Computed values

Within DFT (PBEsol), S segregated at the Σ3 (112)[1-10] symmetric tilt grain boundary in fcc Rh (1 solute atom per 0.71 nm²) (remark: the same calculation in r2SCAN missed its lab check) is found to have an E_seg at the most favorable segregation site, relative to a substitutional site in bulk Rh (negative if bound) of -1.33 eV.